Simulation summary

- elemental silicon, Au$_{Si}$–Cr$_{i}$, charge 0, spin 3/2, about C3v symmetry, nucleus: Au with 4 Si at 2.32 to 2.50 Å and 1 Cr at 2.61 Å, part of the defect, 2.61 Å from the atom with the most spin: r²SCAN on HSE06 geometries (remark: transition-metal guests' couplings missed their lab check; may be spin-contaminated; sensitive to the k-mesh; the orbital term is left out, and may be large) A$_{iso}$(¹⁹⁷Au) 26.2 MHz, dipolar part T of the ¹⁹⁷Au hyperfine coupling (A∥ = a$_{iso}$ + 2T) 2.89 MHz
- alpha-Al2O3 in R-3c, Au on Al's site, charge -1, spin 1/2, about C1 symmetry, nucleus: Au with 6 O at 2.05 to 2.42 Å, part of the defect and with the most spin: DD-PBE0 on HSE06 geometries (remark: transition-metal guests' couplings missed their lab check; the orbital term is left out, and may be large) A$_{iso}$(¹⁹⁷Au) -171 MHz, dipolar part T of the ¹⁹⁷Au hyperfine coupling (A∥ = a$_{iso}$ + 2T) -27.6 MHz